amorphous SiO2 surface bearing 4.1 OH groups per nm², diethyl sulfide adsorbed, simulation cell cross-section 1.45 nm² by transition-state theory on rev-vdW-DF2//r²SCAN+rVV10 (remark: not checked against measurements; one patch of a glass that a learned potential made; the slab has a lower form) -> Arrhenius parameter E_a of molecular desorption at 250 °C 0.85 eV, decadic logarithm of the molecular desorption rate constant in s⁻¹ at 150 °C 5.9, decadic logarithm of the molecular desorption rate constant in s⁻¹ at 250 °C 7.8, decadic logarithm of the molecular desorption rate constant in s⁻¹ at 350 °C 9.1, decadic logarithm of the molecular desorption rate constant in s⁻¹ at 450 °C 10.1